Computed values

Compound	Space group	Case	Theory	Remark	Result
C5Si4Ti	Imm2	-	PBE	-	cell length a 3.129 Å; b 15.86 Å; c lattice constant 4.445 Å; crystallographic density Dx 3.317 g/cm^3; average nearest-neighbor distance 1.907 Å; average distance from Ti to its 4 nearest neighbors 2.032 Å
BiNa3	-	(110)-oriented film, thickness of about 13 Å, with substitution of the outermost Na by Ag	PBEsol	-	average nearest-neighbor distance 3.057 Å; height difference Δz between the highest and lowest atoms 11.11 Å; nearest-neighbour separation between a substitutional atom and the host film 2.855 Å
O2PtZn	P4/nmm	2D slab, N = 3 layers	rev-vdW-DF2	-	cleaving energy 0.49 J/m²
MoN2W	P3m1	neutral Mo vacancy defect (VMo) (site 2 of 2), 32-atom supercell, referenced to the pure elements	optB88-vdW	doubtful: it includes the strain energy of another functional's geometry	defect formation enthalpy ΔHf -0.22 eV